Simulation summary

At the MACE-MPA-0 (machine-learned potential) level, indium silver oxide (InAg₃O₂) [No. 67] shows a frequency of the highest optical mode at Γ in the computed cell of 476.1 cm-1.
According to SevenNet-l3i5 (machine-learned potential), cubic perovskite KNiF3 [Pm-3m] (+1.5% biaxial strain in the (001) plane) has a frequency of the highest optical mode at Γ in the computed cell of 469.2 cm-1, a strain energy of 2.794 meV/atom and a mean biaxial stress (tension positive) of 2.147 GPa.